DFT results

According to OFR2, Zr4Zn6AlSn5 (space group Fmmm) (remark: doubtful: it includes the strain energy of another functional's geometry) has an alloy formation enthalpy from the Pmmm parent compounds Zr2Zn3Al3 and Zr2Zn3Sn3 of -3.613 meV per atom.
At the HSE level, Ta6CrGa (space group Pm-3) shows a formation energy from the elements of 0.0 eV per atom.
At the r²SCAN level, a 2D sheet of MnPtSe4 (space group C2/m) (1L nanosheet) (remark: not the ground state) shows a net spin moment of 0.5 μ_B/atom.
According to r2SCAN+SOC, a neutral Si vacancy defect (Vac_Si) (4-fold site) in YIrPtSi2 (space group P4/nmm) (cell size N_atoms = 40) has a density of electronic states g(E) within roughly 0.4 eV on either side of the Fermi level of 0.340 states/eV per atom.
At the r²SCAN level, CaY2Ru (space group P4/mmm) shows a calculated bandgap energy of 0.0 eV.
At the HSE level, the BaAg2SnS2Se2(100) surface (space group C2) (slab thickness = 8.2 Å) shows a specific surface energy of 0.2 J m⁻².
At the r2SCAN+rVV10 level, InAlSeS (space group Pnma) shows an average Se nearest-neighbor distance of 2.291 Å.
At the GGA-PBEsol level, ordered Ga0.6Al0.4P0.2As0.8 (space group Cm) shows a reciprocal of the direction-averaged inverse hole effective mass of 0.180 m_0, a Hill shear modulus of 43.19 GPa, an E_VRH of 108.3 GPa, a VRH Poisson's ratio of 0.254 and an estimated Vickers hardness (empirical correlation) of 6.522 GPa.
At the DFT-LDA level, Se-site Te (Te_Se) in Sc2CuSe (space group P21/m) (on 1 of 8 sublattice sites) shows a density of electronic states g(E) within roughly 0.4 eV on either side of the Fermi level of 0.784 states/eV per atom.
At the HSE level, Rb2LiCrBr6 (space group P-3m1) shows a calculated bandgap energy of 3.1 eV.
At the HSE level, Hg substituting for Cu (site 2 of 2) in Cu2I3 (space group Cc) (1 in 12) shows a density of electronic states g(E) within roughly 0.4 eV on either side of the Fermi level of 0.659 states/eV per atom.
At the WC level, VWO5 (space group C2/c) shows a density of electronic states g(E) within roughly 0.4 eV on either side of the Fermi level of 0.378 states/eV per atom.
According to optPBE-vdW, Pt-site Pd (Pd_Pt) (10-fold site) in MoPt2Si3 (space group Pmc21) (on 1 of 8 sublattice sites) has a density of electronic states g(E) within roughly 0.4 eV on either side of the Fermi level of 0.227 states/eV per atom.
According to BEEF-vdW, the (100) surface of BaIr2In5 (space group Immm) (10.9 Å film) has a density of electronic states g(E) within roughly 0.2 eV on either side of the Fermi level of 0.563 states/eV per atom.
At the HISS level, a neutral Sr interstitial (Sr_i) in SrAlNbO5 (space group C2/c) (cell size N_atoms = 32) shows a calculated largest energy gap near the Fermi level of 4.000 eV and a calculated energy separation between the highest filled and lowest empty states of 1.837 eV.
At the GGA-PBEsol level, Ti substituting for Zr (site 1 of 2) in Zr2InAl (space group I-4m2) (1 in 18) shows a density of electronic states g(E) within roughly 0.4 eV on either side of the Fermi level of 0.645 states/eV per atom.
At the GGA-PBEsol level, BaAgCuSb2 (space group P4/nmm) shows an elastic stiffness coefficient c33 of 96.06 GPa, an elastic stiffness coefficient c44 of 35.82 GPa, a VRH Poisson's ratio of 0.309, a longitudinal wave velocity of the polycrystalline aggregate of 3.703 km/s, a shear sound speed (polycrystalline) of 1.947 km/s and an elastic-constant Debye temperature T_D of 224.2 K.
According to GGA-PBEsol, a neutral Te interstitial in Pb8Se3Te5 (space group P-4m2) (32-atom cell, from the pure elements) has a formation energy of 1.8 eV.
At the PET-OMAD-S (machine-learned potential) level, Ti2MoWAg6Al6 (space group Fmmm) shows a volume per atom of 16 Å3/atom.
At the MACE-MPA-0+D3(BJ) (machine-learned potential) level, a neutral K vacancy defect (Vac_K) in potassium magnesium chloride (KMgCl3) (space group P4/mbm) (pure-element reservoirs, 40-atom supercell) shows a formation energy of 4.3 eV.
At the r²SCAN level, Ti6WIr5 (space group Cmmm) shows a density of electronic states g(E) within roughly 0.4 eV on either side of the Fermi level of 0.808 states/eV per atom.
According to r²SCAN, a neutral Se-on-S antisite defect (Se_S) (site 1 of 2) in MnGa2S2Se2 (space group P1) (cell size N_atoms = 35) has a cell spin magnetic moment of 25 μ_B and a largest local spin magnetic moment μ_spin of 4.363 μ_B.
At the HSE level, Ru4BeSn7 (space group Cm) (middle dopant pair) (remark: doubtful: it includes the strain energy of another functional's geometry) shows a pair interaction energy E_int (negative values indicate attraction) of -0.375 eV.
At the r²SCAN level, Pb2Ta15O32 (space group R-3) (remark: doubtful: the cell is unstable against strain in DFT) shows a compression modulus of 122 GPa.